Task: estimate the ωB97M-V/C-PCM//B3LYP-D4 result for the aqueous cleavage of the Si-C bond of Si(OH)3-CH3 (a cluster model of a low-k organosilicate) by water (6 further explicit waters, in pure water, dissociative path) (remark: this method missed its lab check).
Answer: ΔGRC relative to isolated reactants (T = 25 °C) 6.8 kJ mol⁻¹, Gibbs energy of the first transition state relative to the separated reactants (Si-C breaks and 3 H transfers, 25 °C) 201.1 kJ/mol, ΔG of INT relative to isolated reactants at 25 °C (bond broken, vacated site empty) 114.5 kJ mol⁻¹ and G(product complex) − G(separated reactants) at 25 °C -80.6 kJ mol⁻¹

Task: estimate the ωB97M-V/SMD//B3LYP-D4 result for the solution-phase oxidation by HO₂⁻ of the Si–Si linkage in Si(OH)₃–SiH(SiH₃)₂ (a cluster mimicking silicon, with water as solvent) (stepwise oxidative pathway, 1 M etchant, 3 added explicit waters) (remark: this method missed its lab check).
Answer: ΔGRC relative to isolated reactants (T = 25 °C) -19.1 kJ mol⁻¹, ΔG of TS1 for Si-O bond formation at 25 °C with respect to the separate reactants 15.7 kJ mol⁻¹, G_rel of the intermediate (adduct, 25 °C, separated reactants as reference) -4.1 kJ mol⁻¹, ΔG(25 °C) for separated reactants → TS2 (Si–Si and O–O cleavage with Si–O formation and H transfer) 16.3 kJ mol⁻¹ and G(product complex) − G(separated reactants) at 25 °C -539.0 kJ mol⁻¹

Task: estimate the PBE0-D3(BJ)/SMD//B3LYP-D4 result for the aqueous cleavage of the Si-Si bond of SiH-Si at a corner of a ten-atom cage cut from silicon and capped with H, as on a (111) face (a cluster model of silicon) by HF with H3O⁺ (3 further explicit waters, etchant at 1 mol/L, its parts already together, direct path with no adduct) (remark: this method missed its lab check).
Answer: ΔGRC relative to isolated reactants (T = 25 °C) 27.5 kJ mol⁻¹, Gibbs free energy of the transition state (Si–F formation, Si–Si cleavage and 3 H transfers) relative to the separated reactants at 25 °C 161.5 kJ mol⁻¹ and G(product complex) − G(separated reactants) at 25 °C -3.8 kJ mol⁻¹

Task: estimate the ωB97M-V/C-PCM//B3LYP-D4 result for the aqueous reaction ZrF₃-OSi(OH)₃ + F⁻ (Zr–O cleavage, Zr silicate cluster model) (3 added explicit waters, c(etchant) = 1 mol/L, via initial addition of the new group to the metal) (remark: this method missed its lab check; includes the metal's uptake of water; the metal may hold too few waters; forms with a further bridge, which can be much lower, were left out).
Answer: ΔGRC relative to isolated reactants (T = 25 °C) -133.2 kJ mol⁻¹, ΔG of TS1 for Zr-F bond formation at 25 °C with respect to the separate reactants -99.6 kJ mol⁻¹, ΔG for forming the first intermediate, with the bond unbroken and a new non-water ligand on the metal, from the separate reactants at 25 °C -159.9 kJ mol⁻¹, free energy of the second transition state (2 hydrogen transfers) with respect to the isolated reactants at 25 °C -114.7 kJ mol⁻¹, free energy of intermediate 2, with the bond unbroken and a new non-aqua ligand on the metal centre, relative to the isolated reactants at 25 °C -131.1 kJ mol⁻¹ and G(product complex) − G(separated reactants) at 25 °C -138.1 kJ mol⁻¹

Task: estimate the LC-ωPBE-D3(BJ)/SMD//B3LYP-D4 result for hydrolytic cleavage of the silicon–oxygen bond of the SiO₂ model compound Si(OSiH₃)₂(OH)-OH by H2O in an aqueous medium (in neat water with 3 additional explicit waters, associative route) (remark: this method missed its lab check).
Answer: ΔGRC relative to isolated reactants (T = 25 °C) 12.7 kJ mol⁻¹, ΔG of TS1 for Si-O bond formation at 25 °C with respect to the separate reactants 59.2 kJ mol⁻¹, Gibbs free energy of the first intermediate (adduct) relative to the separated reactants at 25 °C 48.8 kJ mol⁻¹, G_rel of intermediate 2 (adduct, 25 °C, reference: reactants at infinite separation) 89.4 kJ mol⁻¹, relative free energy ΔG of the adduct INT3 at 25 °C with the separated reactants as reference 50.8 kJ mol⁻¹ and G(product complex) − G(separated reactants) at 25 °C 12.1 kJ mol⁻¹

Task: estimate the ωB97M-V/SMD//B3LYP-D4 result for oxidation by aqueous peracetic acid (PAA) of the Si-H bond in silicon modeled as a SiH(SiH₃)(OH)-H cluster (stepwise oxidative pathway, 1 M etchant, 3 added explicit waters) (remark: this method missed its lab check).
Answer: ΔGRC relative to isolated reactants (T = 25 °C) 18.1 kJ mol⁻¹, Gibbs free energy of the first intermediate (adduct) relative to the separated reactants at 25 °C 74.4 kJ mol⁻¹, free energy of the second transition state (2 hydrogen transfers) with respect to the isolated reactants at 25 °C 74.5 kJ mol⁻¹, G_rel of intermediate 2 (adduct, 25 °C, reference: reactants at infinite separation) 29.0 kJ mol⁻¹, Gibbs energy of the third transition state relative to the separated reactants (H-O forms, Si-H breaks, O-O breaks and 3 H transfers, 25 °C) 98.2 kJ/mol and G(product complex) − G(separated reactants) at 25 °C -426.1 kJ mol⁻¹

Task: estimate the LC-ωPBE-D3(BJ)/SMD//B3LYP-D4 result for Ge-O bond breaking by F⁻(aq) in GeO₂ modeled as a Ge(OH)₃-OGe(OH)₃ cluster (2 extra explicit H2O, [etchant] = 1 M, associative pathway) (remark: this method missed its lab check).
Answer: ΔGRC relative to isolated reactants (T = 25 °C) -6.0 kJ mol⁻¹, ΔG of TS1 for Ge-F bond formation at 25 °C with respect to the separate reactants 10.5 kJ mol⁻¹, G_rel of the intermediate (adduct, 25 °C, separated reactants as reference) -9.1 kJ mol⁻¹, G(TS2) − G(separated reactants) for the Ge–O bond-breaking step at 25 °C 48.3 kJ mol⁻¹ and G(product complex) − G(separated reactants) at 25 °C -9.4 kJ mol⁻¹

Q: What does r²SCAN-D4/SMD//B3LYP-D4 give for the silicon nitride wet-etch step in which water, aided by H₂SO₄, cleaves the Si-N bond of the model cluster Si(NHSiH₃)₂(OH)-NHSiH₃ in aqueous solution (reactants plus 3 explicit H2O, preformed etchant complex conc. 1 M, associative mechanism) (remark: this method missed its lab check)?
A: The ΔGRC relative to isolated reactants (T = 25 °C) is 7.7 kJ mol⁻¹.

Task: estimate the ωB97M-V/SMD//B3LYP-D4 result for the aqueous cleavage of the Si-O bond of Si(CH3)(OH)2-OSi(OH)3 (a cluster model of a low-k organosilicate) by H3PO4 with H3O⁺ (3 further explicit waters, etchant at 1 mol/L, its parts already together, associative path) (remark: this method missed its lab check).
Answer: ΔGRC relative to isolated reactants (T = 25 °C) 16.7 kJ mol⁻¹, Gibbs free energy difference ΔG at 25 °C of transition state 1 (Si-O formation accompanied by H transfer) with respect to the sum of the isolated reactants 57.2 kJ mol⁻¹, Gibbs free energy of the first intermediate (adduct) relative to the separated reactants at 25 °C 47.2 kJ mol⁻¹, Gibbs free energy of the second transition state (H transfer) relative to the separated reactants at 25 °C 72.2 kJ mol⁻¹, G_rel of intermediate 2 (adduct, 25 °C, reference: reactants at infinite separation) 71.1 kJ mol⁻¹ and Gibbs free energy of TS3 (Si-O bond cleavage) relative to the separated reactants at 25 °C 78.6 kJ mol⁻¹

Task: estimate the r²SCAN-D4/SMD//B3LYP-D4 result for water-induced Si–O bond rupture in a low-κ organosilicate modeled as a Si(CH₃)(OH)₂-OSiH₃ cluster in aqueous solution (in neat water with 4 additional explicit waters, associative route) (remark: this method missed its lab check).
Answer: ΔGRC relative to isolated reactants (T = 25 °C) 4.8 kJ mol⁻¹, ΔG_TS1 vs. isolated reactants (Si–O bond making plus 2 H transfers, T = 25 °C) 80.0 kJ mol⁻¹, G_rel of the intermediate (adduct, 25 °C, separated reactants as reference) 84.2 kJ mol⁻¹, ΔG_TS2 (Si-O breaking + H transfer, T = 25 °C, relative to the free reactants) 87.6 kJ mol⁻¹ and G(product complex) − G(separated reactants) at 25 °C 18.0 kJ mol⁻¹

Q: What does ωB97M-V/C-PCM//B3LYP-D4 give for the aqueous cleavage of the In-As bond of In(OH)2(H2O)-AsH2 (a cluster model of InAs) by HF (4 further explicit waters, etchant at 1 mol/L, a path on which the metal first binds the new group) (remark: this method missed its lab check; includes the metal's uptake of water; the metal may hold too few waters)?
A: The ΔGRC relative to isolated reactants (T = 25 °C) is -34.7 kJ mol⁻¹, the ΔG for forming the first intermediate, with the bond unbroken and a new non-water ligand on the metal, from the separate reactants at 25 °C is -7.0 kJ mol⁻¹, the free energy of the second transition state (3 hydrogen transfers) with respect to the isolated reactants at 25 °C is 60.5 kJ mol⁻¹, the free energy of intermediate 2, with the bond unbroken and a new non-aqua ligand on the metal centre, relative to the isolated reactants at 25 °C is 3.8 kJ mol⁻¹, the Gibbs free energy of TS3 (In-As bond cleavage) relative to the separated reactants at 25 °C is 8.6 kJ mol⁻¹ and the G(product complex) − G(separated reactants) at 25 °C is -4.0 kJ mol⁻¹.

Task: estimate the ωB97M-V/SMD//B3LYP-D4 result for the aqueous cleavage of the Si-C bond of SiF3-C(SiH3)3 (a cluster model of SiC or SiCO) by F⁻ (3 further explicit waters, etchant at 1 mol/L, associative path) (remark: this method missed its lab check).
Answer: ΔGRC relative to isolated reactants (T = 25 °C) 37.6 kJ mol⁻¹, Gibbs free energy of the first intermediate (adduct) relative to the separated reactants at 25 °C -19.3 kJ mol⁻¹, relative free energy of TS2 at 25 °C (Si-O bond formation, separated reactants taken as zero) -4.9 kJ mol⁻¹, G_rel of intermediate 2 (adduct, 25 °C, reference: reactants at infinite separation) -11.5 kJ mol⁻¹, ΔG(INT3) vs. separated reactants (bond broken, new group on the center, 25 °C) 62.6 kJ mol⁻¹ and Gibbs free energy of the fourth transition state (3 H transfers) relative to the separated reactants at 25 °C 66.7 kJ mol⁻¹

Q: What does PBE0-D3(BJ)/SMD//B3LYP-D4 give for the Si–N bond-breaking reaction of SiH(OH)₂-NHSiH₃ (a cluster representing silicon nitride) with HF and HCl in water (reactants plus 3 explicit H2O, preformed etchant complex conc. 1 M, associative mechanism) (remark: this method missed its lab check)?
A: The ΔGRC relative to isolated reactants (T = 25 °C) is 2.3 kJ mol⁻¹, the Gibbs free energy difference ΔG at 25 °C of transition state 1 (Si-F formation accompanied by H transfer) with respect to the sum of the isolated reactants is 26.7 kJ mol⁻¹, the G_rel of the intermediate (adduct, 25 °C, separated reactants as reference) is -23.4 kJ mol⁻¹, the G(TS2) − G(separated reactants) for the Si–N bond-breaking step at 25 °C is -16.8 kJ mol⁻¹ and the G(product complex) − G(separated reactants) at 25 °C is -74.1 kJ mol⁻¹.

Task: estimate the ωB97M-V/C-PCM//B3LYP-D4 result for the aqueous cleavage of the Zr-O bond of ZrF3-OSi(OH)3 (a cluster model of a silicate of Zr) by HF with H3O⁺ (3 further explicit waters, etchant at 1 mol/L, its parts already together, a path on which the metal first binds the new group) (remark: this method missed its lab check; includes the metal's uptake of water; the metal may hold too few waters; forms with a further bridge, which can be much lower, were left out).
Answer: ΔGRC relative to isolated reactants (T = 25 °C) -78.7 kJ mol⁻¹, ΔG of TS1 for Zr-F bond formation at 25 °C with respect to the separate reactants -53.9 kJ mol⁻¹, ΔG for forming the first intermediate, with the bond unbroken and a new non-water ligand on the metal, from the separate reactants at 25 °C -53.0 kJ mol⁻¹, free energy of intermediate 2, with the bond unbroken and a new non-aqua ligand on the metal centre, relative to the isolated reactants at 25 °C -96.0 kJ mol⁻¹, ΔG‡ for H transfer via TS3 measured from the separated reactants at 25 °C -84.3 kJ mol⁻¹ and IM3 free energy (ΔG) measured from the separate reactants at 25 °C with a new group other than water attached to the metal before bond cleavage -89.8 kJ mol⁻¹

Q: What does ωB97M-V/C-PCM//B3LYP-D4 give for the etch reaction of SiF₃-SiH₃ with NH₄⁺/F⁻ (silicon cluster model, Si-Si bond breaking, aqueous) (reactants plus 3 explicit H2O, preformed etchant complex conc. 1 M, associative mechanism) (remark: this method missed its lab check)?
A: The ΔGRC relative to isolated reactants (T = 25 °C) is 27.7 kJ mol⁻¹, the Gibbs free energy of the first intermediate (adduct) relative to the separated reactants at 25 °C is -25.3 kJ mol⁻¹, the relative free energy of TS2 at 25 °C (Si-O bond formation, separated reactants taken as zero) is -1.7 kJ mol⁻¹, the G_rel of intermediate 2 (adduct, 25 °C, reference: reactants at infinite separation) is -4.4 kJ mol⁻¹, the Gibbs free energy of the Si–Si-cleavage TS3 relative to the free reactants at 25 °C is 60.2 kJ mol⁻¹ and the ΔG(INT3) vs. separated reactants (bond broken, new group on the center, 25 °C) is 42.5 kJ mol⁻¹.